First-principles data

| crystal | symmetry | system | functional | remark | result |
|---|---|---|---|---|---|
| Ca2PF | Pmmn | - | DD-PBE0 | - | calculated bandgap 2.20 eV |
| HfW2S2Se4 | P3m1 | - | r²SCAN+rVV10 | - | N(E) within ~0.2 eV of EF 0.288 states/eV per atom |
| MgHf3N | Pm-3m | - | LDA | - | formation energy -0.84 eV/atom |
| HfNbMo2 | P4/mmm | - | WC | - | N(E) within ~0.2 eV of EF 1.108 states/eV per atom; mean Fermi speed 4.725 10⁵ m/s |
| KAuGe2 | P4/mmm | - | HSE06 | - | formation energy 0.31 eV/atom |
| InAlSe3 | R3c | on the lattice of InAlS3 | B3LYP | - | calculated smallest direct gap 2.810 eV |
| chalcopyrite CuBSe2 | - | (100) biaxial strain, ε = -4.5% | vdW-DF-cx | without LO-TO splitting | maximum zone-center phonon frequency (no LO-TO splitting) 615 cm⁻¹ |
| BeZnPb2SbPAs2 | P1 | - | PET-MAD-S 1.6 (machine-learned potential) | - | volume 25.7 Å^3/atom |
| Mn2IrB2 | Cmmm | - | PBEsol+SOC | - | total magnetic moment per atom 1.03 μB/atom |
| CdHg2Zn2Se5 | I-4m2 | - | MACE-MPA-0 (machine-learned potential) | without LO-TO splitting | maximum zone-center phonon frequency (no LO-TO splitting) 201 cm⁻¹ |
| In5GaP5As | P3m1 | (11-20) biaxial strain, ε = -1% | PBEsol | - | strain energy per atom 2.053 meV/atom; average in-plane normal stress (+ tensile, − compressive) -1.325 GPa |
| Au2CuIn2Sn | R3m | - | SOGGA | - | N(E) within ~0.2 eV of EF 0.352 states/eV per atom |
| ordered Cd0.5Zn0.5SnAs2 | I-4 | 4.5 GPa | HSE06 | - | volume 25.2 Å^3/atom |
| Cd3Be3S5Te | P3m1 | - | r2SCAN | - | N(E) within ~0.4 eV of EF 0.042 states/eV per atom |
| tellurium disulfide (TeS2) | P-3m1 | - | HSE06+D3 | - | calculated bandgap 0.72 eV |
| Ca2SnI6 | C2/m | - | rVV10 | - | volume 40.8 Å^3/atom |